DFT results

DFT-HSE06 gives hydrogen interstitial in low-density a-InGaZnO4 with a density of 4.75 g cm⁻³ (remark: a learned potential made the glass; not checked against measurements; leaves out levels buried in the valence band; some of its traps are shallow in r2SCAN, and may ionise in a larger cell) a standard deviation over sites of the filled Kohn-Sham defect level (charge -1, as a hydroxyl beside two trapped electrons) of 0.43 eV.